Computed values

| compound | space group | case | theory | remark | result |
|---|---|---|---|---|---|
| Sc4Ir7Ge6 | Im-3m | W substituting for Sc, 1 in 8 | rev-vdW-DF2 | - | density of states N(E) averaged over approximately E_F ± 0.4 eV 0.447 states/eV per atom |
| V3Cr3W2 | C2 | - | LDA | - | density of states N(E) averaged over approximately E_F ± 0.4 eV 0.732 states/eV per atom |
| Ag3 Al4 Ga1 Sr2 | P-4m2, tetragonal | - | HISS | - | density of states N(E) averaged over approximately E_F ± 0.4 eV 0.370 states/eV per atom |
| In2S | R-3m | neutral In interstitial, 24-atom cell | PBEsol | - | density of states N(E) averaged over approximately E_F ± 0.4 eV 0.319 states/eV per atom |
| LaCuAlSi2 | I-4m2 | neutral La-on-Al antisite, 25-atom cell | PBEsol | - | density of states N(E) averaged over approximately E_F ± 0.4 eV 0.408 states/eV per atom |
| C11b Ti2Pd | - | point defect Mn_{Pd}, 1 out of 9 | OFR2 | - | density of states N(E) averaged over approximately E_F ± 0.4 eV 0.785 states/eV per atom |
| C3 Ge1 Si3 Sn1 | P1, triclinic | point defect N_{C} (site 6 of 6), 1 out of 12 | HISS | - | density of states N(E) averaged over approximately E_F ± 0.4 eV 0.089 states/eV per atom |
| rocksalt HfC | Fm-3m, cubic | point defect Sb_{Hf}, 1 out of 16 | LDA | - | density of states N(E) averaged over approximately E_F ± 0.4 eV 0.181 states/eV per atom |
| Au3 Cd5 | C2/c, monoclinic | point defect Sn_{Cd} (6-fold site), 1 out of 20 | r²SCAN+SOC | doubtful | density of states N(E) averaged over approximately E_F ± 0.4 eV 0.244 states/eV per atom |
| PtTe | R-3m | - | optB88-vdW | - | density of states N(E) averaged over approximately E_F ± 0.4 eV 0.461 states/eV per atom |
| S8 V5 | C2/m, monoclinic | point defect F_{S} (site 2 of 3), 1 out of 16 | PBEsol | doubtful: the moment doesn't fit the electron count, so bands are partly filled on this k-mesh | density of states N(E) averaged over approximately E_F ± 0.4 eV 0.625 states/eV per atom; degree of spin polarisation around E_F 20.06 %; total magnetization of the cell 4.435 μB; largest atomic spin magnetic moment 1.443 μB |
| Ca2 N1 Ni1 Pt1 | P4/mmm, tetragonal | neutral point defect v_{Ca}, 30-atom host supercell | r²SCAN+rVV10 | - | density of states N(E) averaged over approximately E_F ± 0.4 eV 0.377 states/eV per atom |